Simulation summary

DFT-LDA run on LaO2 (lanthanum oxide) (#38), (010) surface, 7.4 Å film finished: ionization potential = 4.15 eV
HISS run on (010)-oriented ordered In0.8Al0.2N surface (#8), 6.9 Å film finished: ionization potential = 6.12 eV
MVS run on NaAlSe2 (sodium aluminum selenide) (#122), (110) surface, 4.7 Å film finished: ionization potential = 6.02 eV
SCAN run on RbLiSe (rubidium lithium selenide) (#129), (100) surface, 6.8 Å film finished: ionization potential = 4.17 eV
HSE run on (100)-oriented CdHgSSe surface (#31), 10.6 Å film finished: ionization potential = 6.22 eV
optB88-vdW run on (10-10)-oriented Cs3F2Cl surface (#164), 11.4 Å film finished: ionization potential = 5.45 eV
r²SCAN run on (11-20)-oriented MnSb2O6 surface (#162), 5.2 Å film (remark: doubtful: the cell's symmetry or starting geometry may have kept it from a lower structure) finished: ionization potential = 6.04 eV
r2SCAN+SOC run on SrCuAs (strontium copper arsenide) (#194), (11-20) surface, 6.3 Å film finished: ionization potential = 3.81 eV